Computed values

compound & symmetry & case & theory & remark & formation energy with Fermi level at valence band top (charge +1) [eV] & formation energy with Fermi level at valence band top (charge 0) [eV] \\
\hline
orthorhombic ScOCl & Pmmn & chlorine vacancy, under the most favorable growth conditions for the defect & r²SCAN+rVV10 with HSE06 band edges & further charges may be stable & -3.29 & 1.19 \\